With PET-OMat-S (machine-learned potential), we obtain for Ti2CuPd5 [I4/mmm] a G_Hill of 70.31 GPa, a VRH-averaged elastic modulus E of 185.5 GPa, an ω_max(Γ) of the simulation cell of 235.9 cm^-1, a Poisson's ratio νH in the Hill approximation of 0.319, a longitudinal sound speed in the polycrystalline material of 5.232 km/s and a vt (polycrystal) of 2.698 km/s.
Calculations on CaZn2Si2 [I4/mmm] with DFT-PBEsol yield a volume per atom of 17.5 Å3/atom.
Calculations on IrPtCuAl [F-43m] with DFT-PBEsol yield a Debye characteristic temperature from elastic data of 332.5 K.
With DFT-PBEsol, we obtain for RbCl2F [P4/mmm] a volume per atom of 26.6 Å3/atom.